Simulation summary

the (110) ZnGaON surface (#29) (GaN termination above GaN, from the bulk band edges) was studied in DFT (r2SCAN), where its ionization potential equals 6.19 eV.
Within r2SCAN with HSE06 band edges, interstitial H in SrAgP (P63/mmc) (remark: further charges may be stable) is found to have a transition level above valence band (+1/-1) of 0.05 eV and a transition level below conduction band (+1/-1) of 0.83 eV.